Simulation summary

CuScSeS [C2/m, no. 12] was studied in r²SCAN+rVV10, where its adhesion energy per unit area on Ag(001) calculated with r2SCAN+rVV10 equals 0.78 J/m², its interface energy with Ag(001) (r2SCAN+rVV10) equals 0.95 J/m² and its r2SCAN+rVV10 wetting ratio with Ag(001) equals 0.31.
Within r²SCAN+rVV10, GdScO$_3$(001) (Pnma) covered by Sc$_5$Si$_3$(10-10) (P6$_3$/mcm) (remark: this method failed a lab check: work of separation) is found to have a work per unit area to separate the interface into two free surfaces of 2.41 J/m².
Within r²SCAN+rVV10, NaBr(100) (Fm-3m) covered by AlAs(110) (F-43m) is found to have a work per unit area to separate the interface into two free surfaces of 0.222 J/m², a smallest cross-interface atomic separation of 2.62 angstrom and an interface dipole (ID) of 0.863 eV.
Within HSE06 with spin–orbit coupling, the GeSn (12.5% Sn)/Si$_{0.34375}$Ge$_{0.5625}$Sn$_{0.09375}$ interface (substrate: Si$_{0.28125}$Ge$_{0.71875}$(001)) is found to have a ΔE$_c$ (Si$_{0.34375}$Ge$_{0.5625}$Sn$_{0.09375}$ relative to Ge$_{0.875}$Sn$_{0.125}$) of 0.00729 eV and a computed E$_g$(Si$_{0.34375}$Ge$_{0.5625}$Sn$_{0.09375}$) of 0.738 eV.
HoRh(110) (Pm-3m) on an Y$_2$Si$_2$O$_7$(110) (C2/m) substrate was studied in r²SCAN+rVV10 with HSE06 band edges (remark: this method failed a lab check: a barrier's change between two metals on one substrate; 4f levels left out), where its E$_c$ − E$_F$ at the interface equals 1.70 eV and its E$_F$ − E$_v$ at the interface equals 4.92 eV.
GaN/Al0.3125Ga0.6875N on AlN(0001) was studied in HSE06 with spin–orbit coupling, where its ΔE$_c$ (Al$_{0.3125}$Ga$_{0.6875}$N relative to GaN) equals 0.368 eV, its computed E$_g$(GaN) equals 3.32 eV and its computed E$_g$(Al$_{0.3125}$Ga$_{0.6875}$N) equals 3.97 eV.
Ge(100) (Fd-3m) deposited on BeO(10-10) (P6$_3$mc) was studied in r²SCAN+rVV10 with HSE06 band edges, where its ΔE$_v$ (Ge relative to BeO) equals 4.70 eV and its ΔE$_c$ (Ge relative to BeO) equals -4.22 eV.
Within r²SCAN+rVV10, Sr$_2$Si(010) (Pnma) covered by Ru(0001) (P6$_3$/mmc) is found to have a smallest cross-interface atomic separation of 2.45 angstrom and an interface dipole (ID) of 2.86 eV.
Within r²SCAN+rVV10 with HSE06 band edges, Co(0001) on HfO2(111) (baddeleyite structure) is found to have an E$_c$ − E$_F$ at the interface of 2.01 eV.
Within r²SCAN+rVV10, BiOF(001) (P4/nmm) covered by TiN(100) (Fm-3m) is found to have a smallest cross-interface atomic separation of 2.13 angstrom and an interface dipole (ID) of -0.288 eV.
Within r²SCAN+rVV10 with HSE06 band edges, MoP(10-10) (P-6m2) on a BeAl$_2$O$_4$(010) (Pnma) substrate (remark: this method failed a lab check: a barrier's change between two metals on one substrate) is found to have an E$_c$ − E$_F$ at the interface of 3.64 eV and an E$_F$ − E$_v$ at the interface of 4.77 eV.
Within r²SCAN+rVV10, MgCN$_2$(11-20) (R-3m) covered by InF$_3$(10-14) (R-3c) is found to have a work per unit area to separate the interface into two free surfaces of 1.56 J/m², a smallest cross-interface atomic separation of 1.90 angstrom and an interface dipole (ID) of 2.00 eV.
Within r²SCAN+rVV10 with HSE06 band edges, Ca$_3$Ti$_2$O$_7$(100) (Cmc2$_1$) deposited on ZnO(11-20) (P6$_3$mc) is found to have a ΔE$_v$ (Ca$_3$Ti$_2$O$_7$ relative to ZnO) of -0.954 eV and a ΔE$_c$ (Ca$_3$Ti$_2$O$_7$ relative to ZnO) of 0.557 eV.
I4/mmm In(101) on R-3m RbYS2(10-14) was studied in r²SCAN+rVV10 with HSE06 band edges (remark: this method failed a lab check: a barrier's change between two metals on one substrate), where its E$_c$ − E$_F$ at the interface equals 0.837 eV and its E$_F$ − E$_v$ at the interface equals 2.38 eV.
MnPt(110) (P4/mmm) covered by CuS(0001) (P6$_3$/mmc) was studied in r²SCAN+rVV10, where its smallest cross-interface atomic separation equals 2.32 angstrom.
PbTe(110) (Fm-3m) deposited on Rb$_3$AuO(110) (Pm-3m), coincidence cell 2 was studied in r²SCAN+rVV10 with HSE06 band edges, where its ΔE$_v$ (PbTe relative to Rb$_3$AuO) equals 0.106 eV and its ΔE$_c$ (PbTe relative to Rb$_3$AuO) equals -0.481 eV.